DFT results

Q: What does DFT-r2SCAN give for the (10-12) face of SrBeSi (space group P6_3/mmc, hexagonal)?
A: The work function φ is 3.20 eV.

Task: estimate the DFT-PBE result for the (111) surface of NiCu2Zn (space group P4/mmm) (no spin).
Answer: work function φ 4.76 eV